Calculated properties

Si (Fd-3m), ordered alloy with C on 1 of 32 Si sites, neutral Si31C cell of symmetry I-43m, in shear on (111) along [11-2], other stresses relaxed | DFT-r2SCAN | strain energy (at 21% shear strain) 130.3 meV/atom | strain energy (at 24.5% shear strain) 166.8 meV/atom | strain energy (at 28% shear strain) 206.2 meV/atom | strain energy (at 31.5% shear strain) 246.9 meV/atom | strain energy (at 35% shear strain) 287.2 meV/atom | strain energy (at 38.5% shear strain) 327.6 meV/atom
tetragonal MoSi2 (I4/mmm), C11b phase, pure shear stress on the (011) plane in the [100] direction | DFT-r2SCAN (remark: past the first instability in r2SCAN) | strain energy (at 17.5% shear strain) 235.5 meV/atom | strain energy (at 19.2% shear strain) 275.5 meV/atom | strain energy (at 21% shear strain) 313.1 meV/atom